First-principles data

With r2SCANh, of the electrons alone, at long wavelengths, we obtain for GaSiO3 (I41/a) a refr. index of 1.638 and a n_max − n_min of 0.015.
With HSE06, on the structure from r2SCAN+U, of the electrons alone, at long wavelengths, we obtain for Cu2Sc2O5 (Pna21) a refr. index of 2.087 and a n_max − n_min of 0.087.